{"formula": "neutral complex [In(C6H4O2)(OH)(H2O)3] in water", "case": "octahedral, singlet, ligand bound by 2 phenolic O; ligand, in any protonation state: catecholate", "xc": "B3LYP-D4/C-PCM with no outer waters", "shortest bond length from In to the ligand's phenolic O [Å]": 2.121, "longest bond length from In to the ligand's phenolic O [Å]": 2.137, "In–O distance to the hydroxido ligand [Å]": 2.060, "shortest In–OH2 bond length [Å]": 2.310, "largest In–Ow bond distance [Å]": 2.340}